Crystal  Symmetry  Case  Method  Result
tetragonal CoCuSn4  #123  substitutional Ni impurity at the Cu site, 1/4 substitution  r2SCAN  substitutional energy -0.72 eV
trigonal AsGa4In2N5  #143  neutral missing N atom (next to 3 Ga and 1 In), 36 atoms/cell  HSE06  calculated max. energy gap near EF 1.823 eV; calculated HOMO-LUMO energy gap ΔEHL 0.000 eV
Ca3Zn2Ge4  C2/m  (010) surface, 8.4 Å film  PBEsol  surface energy 0.90 J/m2
monoclinic MgO4Ru  #13  (001) surface plane, d_slab = 5.0 Å  optB86b-vdW  WF 5.77 eV
tetragonal Cs2F5MoO  #107  -  HSEsol  calculated electronic band gap 3.24 eV
thortveitite (Sc2Si2O7)  C2/m  -  DSH  calculated max. energy gap near EF 8.607 eV; calculated HOMO-LUMO energy gap ΔEHL 8.607 eV
rhombohedral Al6Ni  #148  (11-20) surface plane, d_slab = 11.0 Å  r²SCAN+rVV10  electronic density of states near the Fermi level (within about 0.2 eV) 0.363 states/eV per atom
Ag2GeSSe2  Cmc21  (010) surface, 7.1 Å film  r2SCAN  valence band maximum below the vacuum level 5.69 eV
orthorhombic GaGe2Ni2  #59  (100) surface plane, d_slab = 4.0 Å  HSE06  electronic density of states near the Fermi level (within about 0.2 eV) 0.373 states/eV per atom
tetragonal Au2InZr3  #123  -  PBEsol  electronic density of states near the Fermi level (within about 0.2 eV) 0.861 states/eV per atom; shear modulus (VRH average) 43.47 GPa; polycrystalline Young's modulus (Hill) 116.9 GPa; C11 144.0 GPa; C12 101.3 GPa; C13 119.4 GPa
Mn  Cmcm  -  optB86b-vdW  electronic density of states near the Fermi level (within about 0.2 eV) 1.261 states/eV per atom
hexagonal Al3Cu3Ni2  #189  neutral missing Cu atom, 24-atom supercell, referenced to the pure elements  r²SCAN+rVV10  E_form 1.10 eV
monoclinic MgO8Sn3Zn  #8  neutral missing O atom (site 1 of 6), 26 atoms/cell  PBEsol  calculated max. energy gap near EF 1.440 eV; calculated HOMO-LUMO energy gap ΔEHL 1.440 eV
tetragonal B2GaMg2Rh5  #127  substitutional Cd impurity at the Ga site, 1/4 substitution  PBEsol  electronic density of states near the Fermi level (within about 0.4 eV) 0.309 states/eV per atom
orthorhombic Al3As3GaP  #25  neutral P on the Ga site, 32 atoms/cell  HSE06  calculated max. energy gap near EF 0.682 eV; calculated HOMO-LUMO energy gap ΔEHL 0.587 eV
monoclinic AuPd3Te8  #12  neutral missing Pd atom (site 2 of 2), 36 atoms/cell  r2SCAN  mean outward NN displacement Δr around the defect 0.226 Å; maximum atomic displacement in the host lattice 0.328 Å